Within r²SCAN, an O atom (bonded to 1 In and 3 Zn; 3.31 Å from the defect) at an O vacancy (charge 0; the missing O was bonded to 2 In and 1 Ga; nearest metals Ga at 1.7 Å, In at 2.0 Å, In at 2.5 Å, Zn at 2.9 Å and In at 3.0 Å) in a-InGaZnO₄ cooled at a rate of 270 × 10¹² K/s (remark: not checked against measurements; a learned potential made the glass; with the core hole its sign may differ) is found to have an initial-state O 1s core-level binding energy shift relative to the O average in the defect-free film of -0.12 eV and a defect-induced initial-state shift in the O 1s binding energy of the same atom of 0.03 eV.
An O atom (bonded to 2 In, 1 Ga and 1 Zn; 2.90 Å from the defect) at an O vacancy holding one H (charge +1; as H on metal; the missing O was bonded to 3 In and 1 Ga; nearest metals Ga at 1.8 Å, In at 2.4 Å, In at 2.5 Å, In at 2.5 Å and Ga at 3.6 Å) in amorphous indium gallium zinc oxide with an atomic ratio of In:Ga:Zn = 2:1:2 was studied in r²SCAN (remark: not checked against measurements; a learned potential made the glass; without the cell's charged background, about 0.2 eV higher per unit of positive charge; with the core hole its sign may differ), where its initial-state O 1s core-level binding energy shift relative to the O average in the defect-free film equals -0.08 eV and its defect-induced initial-state shift in the O 1s binding energy of the same atom equals -0.03 eV.
An O atom (bonded to 2 Ga and 1 Zn; 3.98 Å from the defect) at interstitial H (charge -1; as H on metal; nearest metals Zn at 1.7 Å, In at 1.9 Å, Zn at 2.5 Å, In at 2.9 Å and Zn at 3.2 Å) in amorphous indium gallium zinc oxide with an atomic ratio of In:Ga:Zn = 1:1:4 was studied in r²SCAN (remark: not checked against measurements; a learned potential made the glass; usually not the lowest form at this charge; without the cell's charged background, about 0.2 eV higher per unit of positive charge; with the core hole its sign may differ), where its initial-state O 1s core-level binding energy shift relative to the O average in the defect-free film equals 0.01 eV and its defect-induced initial-state shift in the O 1s binding energy of the same atom equals 0.00 eV.
An O atom (bonded to 2 In and 2 Zn; 3.49 Å from the defect) at an O vacancy (charge 0; the missing O was bonded to 3 In and 1 Zn; nearest metals In at 1.5 Å, Zn at 1.8 Å, In at 2.3 Å, In at 2.9 Å and Zn at 3.3 Å) in amorphous In-Ga-Zn oxide (In:Ga:Zn = 5:1:6) was studied in r²SCAN (remark: not checked against measurements; a learned potential made the glass; with the core hole its sign may differ), where its initial-state O 1s core-level binding energy shift relative to the O average in the defect-free film equals 0.41 eV and its defect-induced initial-state shift in the O 1s binding energy of the same atom equals 0.08 eV.
Interstitial H (charge +1) in amorphous In-Ga-O with In:Ga = 1:5 was studied in r²SCAN (remark: not checked against measurements; a learned potential made the glass; without the cell's charged background, about 0.2 eV higher per unit of positive charge; with the core hole its sign may differ; some sites include a lasting rearrangement of the glass), where its initial-state O 1s BE shift (avg. over non-OH O within 4 Å of the defect vs. same atoms without it, avg. of 8 sites) equals 0.14 eV, its initial-state O 1s core-level shift (CLS) in binding energy, averaged over non-OH O within a 4 Å radius of the defect versus the same atoms in the pristine host, lowest among 8 defect sites equals 0.07 eV and its O 1s core-level shift ΔEB in the initial-state approximation, averaged over O within 4 Å of the defect excluding hydroxyl groups and referenced to those atoms without the defect (highest value among 8 sites) equals 0.23 eV.
An O atom (bonded to 1 In and 3 Zn; 3.17 Å from the defect) at interstitial H (charge +1; as a hydroxyl; nearest metals Zn at 2.5 Å, In at 2.5 Å, In at 2.7 Å, In at 2.7 Å and In at 2.8 Å) in amorphous In-Zn oxide (In:Zn = 1:2) was studied in r²SCAN (remark: not checked against measurements; a learned potential made the glass; without the cell's charged background, about 0.2 eV higher per unit of positive charge; with the core hole its sign may differ), where its initial-state O 1s core-level binding energy shift relative to the O average in the defect-free film equals -0.08 eV and its defect-induced initial-state shift in the O 1s binding energy of the same atom equals 0.18 eV.
Within r²SCAN, an O atom (bonded to 1 Ga and 3 Zn; 3.40 Å from the defect) at an O vacancy holding one H (charge +1; as H on metal; the missing O was bonded to 1 In and 2 Zn; nearest metals Zn at 1.8 Å, Zn at 1.9 Å, In at 2.8 Å, Zn at 2.8 Å and Zn at 3.3 Å) in amorphous indium gallium zinc oxide with an atomic ratio of In:Ga:Zn = 1:1:2 (remark: not checked against measurements; a learned potential made the glass; without the cell's charged background, about 0.2 eV higher per unit of positive charge; with the core hole its sign may differ) is found to have an initial-state O 1s core-level binding energy shift relative to the O average in the defect-free film of 0.12 eV and a defect-induced initial-state shift in the O 1s binding energy of the same atom of 0.11 eV.
An O atom (bonded to 1 Ga and 3 Zn; 3.37 Å from the defect) at interstitial H (charge -1; as H on metal; nearest metals Zn at 1.6 Å, Zn at 2.7 Å, Zn at 2.8 Å, Zn at 3.0 Å and Zn at 3.2 Å) in amorphous Ga-Zn-O with Ga:Zn = 1:5 was studied in r²SCAN (remark: not checked against measurements; a learned potential made the glass; usually not the lowest form at this charge; includes a lasting rearrangement of the glass; without the cell's charged background, about 0.2 eV higher per unit of positive charge; with the core hole its sign may differ), where its initial-state O 1s core-level binding energy shift relative to the O average in the defect-free film equals 0.03 eV and its defect-induced initial-state shift in the O 1s binding energy of the same atom equals 0.12 eV.
An O atom (bonded to 4 Zn; 2.94 Å from the defect) at an O vacancy (charge +2; the missing O was bonded to 1 In and 3 Zn; nearest metals Zn at 1.9 Å, In at 2.6 Å, Zn at 2.7 Å, Zn at 2.7 Å and Zn at 3.1 Å) in amorphous In-Zn oxide (In:Zn = 1:3) was studied in r²SCAN (remark: not checked against measurements; a learned potential made the glass; without the cell's charged background, about 0.2 eV higher per unit of positive charge; with the core hole its sign may differ), where its initial-state O 1s core-level binding energy shift relative to the O average in the defect-free film equals -0.45 eV and its defect-induced initial-state shift in the O 1s binding energy of the same atom equals 0.24 eV.
Within r²SCAN, an O atom (neighbours Ga at 1.82 Å (which has 4 O), Zn at 1.94 Å (4 O), In at 2.13 Å (5 O); 2.5 Å from the defect) at interstitial H (charge -1; as H on metal; nearest metals Zn at 1.7 Å, In at 1.9 Å, Zn at 2.5 Å, Ga at 3.0 Å and In at 3.1 Å) in amorphous indium gallium zinc oxide with an atomic ratio of In:Ga:Zn = 3:1:1 (remark: not checked against measurements; a learned potential made the glass; usually not the lowest form at this charge; without the cell's charged background, about 0.2 eV higher per unit of positive charge; with the core hole its sign may differ) is found to have an initial-state O 1s core-level binding energy shift relative to the O average in the defect-free film of -0.35 eV and a defect-induced initial-state shift in the O 1s binding energy of the same atom of -0.85 eV.
An O atom (bonded to 3 In and 1 Ga; 3.06 Å from the defect) at an O vacancy (charge 0; the missing O was bonded to 3 In; nearest metals In at 1.8 Å, In at 2.2 Å, In at 2.3 Å, In at 2.8 Å and Ga at 3.8 Å) in amorphous In-Ga-O with In:Ga = 3:1 was studied in r²SCAN (remark: not checked against measurements; a learned potential made the glass; with the core hole its sign may differ), where its initial-state O 1s core-level binding energy shift relative to the O average in the defect-free film equals 0.29 eV and its defect-induced initial-state shift in the O 1s binding energy of the same atom equals 0.13 eV.
An O atom (bonded to 1 In and 2 Ga; 3.20 Å from the defect) at interstitial H (charge -1; as a hydroxyl; nearest metals In at 2.4 Å, In at 2.7 Å, In at 2.7 Å, In at 2.8 Å and In at 3.0 Å) in amorphous In-Ga-O with In:Ga = 1:2 was studied in r²SCAN (remark: not checked against measurements; a learned potential made the glass; it may ionize in a larger cell; metals trap two of the electrons, and in HSE06 such forms are almost never as stable as charge +1; includes a lasting rearrangement of the glass; without the cell's charged background, about 0.2 eV higher per unit of positive charge; with the core hole its sign may differ), where its initial-state O 1s core-level binding energy shift relative to the O average in the defect-free film equals -0.14 eV and its defect-induced initial-state shift in the O 1s binding energy of the same atom equals -0.30 eV.
Within r²SCAN, an O atom (bonded to 3 In and 1 Ga; 2.81 Å from the defect) at interstitial H (charge -1; as H on metal; nearest metals Zn at 1.6 Å, Zn at 1.7 Å, Ga at 3.1 Å, In at 3.3 Å and In at 3.3 Å) in amorphous indium gallium zinc oxide with an atomic ratio of In:Ga:Zn = 3:1:2 (remark: not checked against measurements; a learned potential made the glass; usually not the lowest form at this charge; without the cell's charged background, about 0.2 eV higher per unit of positive charge; with the core hole its sign may differ) is found to have an initial-state O 1s core-level binding energy shift relative to the O average in the defect-free film of -0.45 eV and a defect-induced initial-state shift in the O 1s binding energy of the same atom of -0.10 eV.
An O atom (bonded to 1 In and 2 Ga; 3.71 Å from the defect) at an O vacancy holding one H (charge -1; as H on metal; the missing O was bonded to 1 In and 2 Ga; nearest metals Ga at 1.9 Å, In at 2.5 Å, Ga at 2.7 Å, In at 3.0 Å and In at 3.6 Å) in amorphous indium gallium zinc oxide with an atomic ratio of In:Ga:Zn = 1:2:1 was studied in r²SCAN (remark: not checked against measurements; a learned potential made the glass; metals trap two of the electrons, and in HSE06 such forms are almost never as stable as charge +1; includes a lasting rearrangement of the glass; without the cell's charged background, about 0.2 eV higher per unit of positive charge; with the core hole its sign may differ), where its initial-state O 1s core-level binding energy shift relative to the O average in the defect-free film equals 0.81 eV and its defect-induced initial-state shift in the O 1s binding energy of the same atom equals 0.10 eV.
Within r²SCAN, an O atom (bonded to 2 Ga and 1 Zn; 2.91 Å from the defect) at interstitial H (charge -1; as H on metal; nearest metals Ga at 1.6 Å, Zn at 2.0 Å, Ga at 2.6 Å, Ga at 2.9 Å and Ga at 3.0 Å) in amorphous indium gallium zinc oxide with an atomic ratio of In:Ga:Zn = 1:3:2 (remark: not checked against measurements; a learned potential made the glass; usually not the lowest form at this charge; without the cell's charged background, about 0.2 eV higher per unit of positive charge; with the core hole its sign may differ) is found to have an initial-state O 1s core-level binding energy shift relative to the O average in the defect-free film of 0.14 eV and a defect-induced initial-state shift in the O 1s binding energy of the same atom of -0.10 eV.
An O atom (bonded to 1 In, 1 Ga and 1 Zn; 2.73 Å from the defect) at an O vacancy holding two H (charge 0; as two H on metals; the missing O was bonded to 2 In and 1 Zn; nearest metals In at 2.0 Å, Zn at 2.3 Å, In at 2.4 Å, Ga at 2.8 Å and Ga at 3.4 Å) in amorphous indium gallium zinc oxide with an atomic ratio of In:Ga:Zn = 3:2:1 was studied in r²SCAN (remark: not checked against measurements; a learned potential made the glass; with the core hole its sign may differ), where its initial-state O 1s core-level binding energy shift relative to the O average in the defect-free film equals -0.85 eV and its defect-induced initial-state shift in the O 1s binding energy of the same atom equals 0.03 eV.
An O atom (bonded to 2 In and 2 Ga; 2.71 Å from the defect) at an O vacancy (charge 0; the missing O was bonded to 1 In and 2 Ga; nearest metals Ga at 2.0 Å, In at 2.1 Å, Ga at 2.3 Å, In at 2.4 Å and In at 3.2 Å) in amorphous In-Ga oxide (In:Ga = 2:1) was studied in r²SCAN (remark: not checked against measurements; a learned potential made the glass; with the core hole its sign may differ), where its initial-state O 1s core-level binding energy shift relative to the O average in the defect-free film equals 0.26 eV and its defect-induced initial-state shift in the O 1s binding energy of the same atom equals 0.09 eV.
An O atom (bonded to 4 In; 2.88 Å from the defect) at interstitial H (charge -1; as H on metal; nearest metals In at 1.9 Å, In at 2.1 Å, In at 2.9 Å, In at 3.0 Å and Zn at 3.4 Å) in amorphous indium gallium zinc oxide with an atomic ratio of In:Ga:Zn = 4:1:1 was studied in r²SCAN (remark: not checked against measurements; a learned potential made the glass; usually not the lowest form at this charge; without the cell's charged background, about 0.2 eV higher per unit of positive charge; with the core hole its sign may differ), where its initial-state O 1s core-level binding energy shift relative to the O average in the defect-free film equals 0.23 eV and its defect-induced initial-state shift in the O 1s binding energy of the same atom equals -0.39 eV.
An O atom (bonded to 3 In and 1 Zn; 3.26 Å from the defect) at an O vacancy (charge 0; the missing O was bonded to 3 In and 1 Zn; nearest metals Zn at 1.7 Å, In at 2.1 Å, In at 2.1 Å, In at 2.6 Å and In at 3.5 Å) in amorphous indium gallium zinc oxide with an atomic ratio of In:Ga:Zn = 2:1:1 was studied in r²SCAN (remark: not checked against measurements; a learned potential made the glass; with the core hole its sign may differ), where its initial-state O 1s core-level binding energy shift relative to the O average in the defect-free film equals -0.02 eV and its defect-induced initial-state shift in the O 1s binding energy of the same atom equals 0.01 eV.
Within r²SCAN, an O atom (bonded to 3 In; 3.15 Å from the defect) at interstitial H (charge +1; as a hydroxyl; nearest metals In at 2.4 Å, In at 2.4 Å, In at 2.8 Å, In at 2.9 Å and In at 3.3 Å) in amorphous In2O3 (remark: not checked against measurements; a learned potential made the glass; without the cell's charged background, about 0.2 eV higher per unit of positive charge; with the core hole its sign may differ) is found to have an initial-state O 1s core-level binding energy shift relative to the O average in the defect-free film of -0.25 eV and a defect-induced initial-state shift in the O 1s binding energy of the same atom of 0.28 eV.
An O atom (bonded to 3 In and 1 Zn; to 4 In and 1 Zn without the defect; 3.10 Å from the defect) at an O vacancy (charge +2; the missing O was bonded to 4 In; nearest metals In at 1.8 Å, In at 2.3 Å, In at 2.7 Å, In at 2.7 Å and In at 3.4 Å) in amorphous In-Zn-O with In:Zn = 1:1 was studied in r²SCAN (remark: not checked against measurements; a learned potential made the glass; the structure isn't a minimum in HSE06; includes a lasting rearrangement of the glass; without the cell's charged background, about 0.2 eV higher per unit of positive charge; with the core hole its sign may differ), where its initial-state O 1s core-level binding energy shift relative to the O average in the defect-free film equals 0.21 eV and its defect-induced initial-state shift in the O 1s binding energy of the same atom equals -0.10 eV.
Within r²SCAN, an O atom (bonded to 3 In and 1 Ga; 3.60 Å from the defect) at an O vacancy (charge 0; the missing O was bonded to 3 In; nearest metals In at 1.7 Å, In at 1.9 Å, In at 2.6 Å, Ga at 3.4 Å and Ga at 3.5 Å) in amorphous In-Ga-O with In:Ga = 1:1 (remark: not checked against measurements; a learned potential made the glass; with the core hole its sign may differ) is found to have an initial-state O 1s core-level binding energy shift relative to the O average in the defect-free film of -0.01 eV and a defect-induced initial-state shift in the O 1s binding energy of the same atom of -0.12 eV.
Within r²SCAN, an O atom (bonded to 4 Zn; 3.01 Å from the defect) at an O vacancy holding one H (charge -1; as H on metal; the missing O was bonded to 1 In, 1 Ga and 2 Zn; nearest metals Ga at 1.9 Å, Zn at 2.0 Å, Zn at 2.3 Å, In at 2.9 Å and Zn at 3.5 Å) in amorphous In-Ga-Zn oxide (In:Ga:Zn = 1:3:6) (remark: not checked against measurements; a learned potential made the glass; it may ionize in a larger cell; metals trap two of the electrons, and in HSE06 such forms are almost never as stable as charge +1; without the cell's charged background, about 0.2 eV higher per unit of positive charge; with the core hole its sign may differ) is found to have an initial-state O 1s core-level binding energy shift relative to the O average in the defect-free film of 0.46 eV and a defect-induced initial-state shift in the O 1s binding energy of the same atom of 0.29 eV.
Within r²SCAN, an O atom (bonded to 3 Ga; 3.77 Å from the defect) (the higher in shift of 2 such) at interstitial H (charge +1; as a hydroxyl; nearest metals Ga at 2.5 Å, Ga at 2.7 Å, Ga at 2.8 Å, Ga at 2.8 Å and Ga at 2.8 Å) in Ga₂O₃ in the amorphous state (remark: not checked against measurements; a learned potential made the glass; without the cell's charged background, about 0.2 eV higher per unit of positive charge; with the core hole its sign may differ) is found to have an initial-state O 1s core-level binding energy shift relative to the O average in the defect-free film of 0.16 eV and a defect-induced initial-state shift in the O 1s binding energy of the same atom of 0.28 eV.
An O atom (bonded to 4 Ga; 2.89 Å from the defect) at an O vacancy holding one H (charge +1; as H on metal; the missing O was bonded to 3 Ga; nearest metals Ga at 1.8 Å, Ga at 2.3 Å, Ga at 2.8 Å, Ga at 3.0 Å and Ga at 3.1 Å) in amorphous indium gallium zinc oxide with an atomic ratio of In:Ga:Zn = 1:4:1 was studied in r²SCAN (remark: not checked against measurements; a learned potential made the glass; without the cell's charged background, about 0.2 eV higher per unit of positive charge; with the core hole its sign may differ), where its initial-state O 1s core-level binding energy shift relative to the O average in the defect-free film equals 0.43 eV and its defect-induced initial-state shift in the O 1s binding energy of the same atom equals 0.02 eV.
Within r²SCAN, an O atom (bonded to 4 In; 2.80 Å from the defect) at an O vacancy holding two H (charge +2; as one H on metal and a hydroxyl; the missing O was bonded to 3 In; nearest metals In at 2.1 Å, In at 2.1 Å, In at 2.3 Å, In at 3.4 Å and In at 3.6 Å) in amorphous In-Zn oxide (In:Zn = 5:1) (remark: not checked against measurements; a learned potential made the glass; includes a lasting rearrangement of the glass; without the cell's charged background, about 0.2 eV higher per unit of positive charge; with the core hole its sign may differ) is found to have an initial-state O 1s core-level binding energy shift relative to the O average in the defect-free film of 0.14 eV and a defect-induced initial-state shift in the O 1s binding energy of the same atom of 0.28 eV.